DFT results

the reaction TiF4* + SiI3* → TiF3* + SiFI3* on Si-terminated C54-TiSi2(111) by harmonic transition-state theory on optB88-vdW//rev-vdW-DF2 (remark: the same calculation in rev-vdW-DF2 missed its lab check on barriers; DFT didn't follow the whole path; further bonds break past the saddle) => 200 °C forward rate constant per site at unit coverages, log10(k/s⁻¹) 3.5, 300 °C forward rate constant per site at unit coverages, log10(k/s⁻¹) 4.9, 400 °C forward rate constant per site at unit coverages, log10(k/s⁻¹) 5.9, lg(k_rev/s⁻¹) at 300 °C, site-normalised, unit coverages 10.2
CuAl2 (I4/mcm), free-standing 0.96 nm diameter [001] nanowire, 24 atoms per repeat, as Al16Cu8, 300 K, current along the wire by RPBE on rescaled r²SCAN geometries (remark: not checked against measurements; partly reconstructed from the ideal cut; very sensitive to the Fermi level) => conductance in the ballistic limit 5.37 G₀, conductance per unit cross-section in the ballistic limit 0.556 ×10¹⁵ S/m², bulk-normalized ballistic conductance per area 0.493, ratio of electrical conductivity to that of the bulk for a common constant relaxation time 0.251
amorphous 1:3:6 indium-gallium-zinc oxide, O atom (bonded to 2 In and 2 Zn; 2.84 Å from the defect) at interstitial H (charge -1; as H on metal; nearest metals Zn at 1.7 Å, Zn at 1.7 Å, Zn at 2.9 Å, Ga at 3.0 Å and Zn at 3.3 Å) by r2SCAN (remark: not checked against measurements; a learned potential made the glass; usually not the lowest form at this charge; includes a lasting rearrangement of the glass; without the cell's charged background, about 0.2 eV higher per unit of positive charge; with the core hole its sign may differ) => initial-state oxygen 1s core-electron binding energy minus its mean value in the film without defects 0.03 eV, initial-state chemical shift of the O 1s XPS binding energy from the same atom's defect-free value 0.26 eV
gas-phase reaction ZnH(OEt) → ZnH + OEt by PBE0-D3(BJ) => initial-state Zn-O bond length for the ligand that is lost 1.762 Å, total Wiberg-Mayer bond order to the leaving ligand 0.38, relaxed force constant of the bond that breaks 345 N/m, Bader charge of the leaving ligand in the reactant -0.64 e, De (frozen fragment geometries) 368 kJ mol⁻¹
a parallel bilayer of ZrSe2 on GaSe in AbbA BcA stacking, sites lettered from the bottom, anions in capitals, strained to a common lattice by rev-vdW-DF2 with spin-orbit coupling (remark: not checked against measurements) => absolute Γ-point VBM position (referenced to the vacuum above) -5.624 eV, contribution of layer 1 from the bottom to the valence band maximum 1 %, contribution of layer 2 from the bottom to the valence band maximum 99 %, vacuum-aligned CBM at M (top-side vacuum reference) -5.352 eV, fraction of the CBM state localized on layer 1 from the bottom 1 %, fraction of the CBM state localized on layer 2 from the bottom 99 %
Σ43 (335)[1-10] symmetric tilt grain boundary in bcc Ta by PBEsol + SOC + Landauer transport (remark: the same calculation in r2SCAN missed its lab check; a lower structure may exist; may depend on the cell's size) => resistance–area product (RA) 0.542 fΩ m², average probability of electron reflection 48.8 %, area-normalized Landauer conductance 0.9003 ×10¹⁵ S/m²
conversion of surface-bound cyclo[C(C(CH2)2)CH(O)CHC(CH)CHCH] to cyclo[C(C(CH2)2)CH(O)CHC(C)CHCH] by O adatoms, with OH* as co-product, on Ru(0001) by harmonic transition-state theory on rev-vdW-DF2 (remark: this method missed its lab check on barriers) => 200 °C forward rate constant per site at unit coverages, log10(k/s⁻¹) -0.9, 300 °C forward rate constant per site at unit coverages, log10(k/s⁻¹) 1.6, 400 °C forward rate constant per site at unit coverages, log10(k/s⁻¹) 3.4, lg(k_rev/s⁻¹) at 300 °C, site-normalised, unit coverages 5.3
an isolated pair of neutral H and Cs atoms, lowest electronic state found, relative to the separate atoms by scalar-relativistic ωB97M-V (remark: not checked against measurements) => potential energy of interaction with the atoms 0.25 Å apart 736.0 eV, potential energy of interaction with the atoms 0.3 Å apart 497.0 eV, potential energy of interaction with the atoms 0.35 Å apart 348.5 eV, potential energy of interaction with the atoms 0.4 Å apart 253.8 eV, potential energy of interaction with the atoms 0.45 Å apart 190.7 eV, potential energy of interaction with the atoms 0.5 Å apart 146.9 eV